We ran r2SCAN, contact part on RaFeO3 in P-3m1 (element: Fe) and found that its contact hyperfine field at Fe is 25.5 T.
When FeO(OH) in Cmc21 (element: Fe) is calculated with r2SCAN+rVV10, contact part, the contact hyperfine field at Fe is 28.3 T.
We ran r2SCAN, contact part on Li4Fe3VO8 in R-3m (element: Fe) and found that its contact hyperfine field at Fe is 25.2 T.
When ZnMn4Fe2O7 in C2/m (element: Fe) is calculated with r2SCAN, contact part, the contact hyperfine field at Fe is 28.6 T.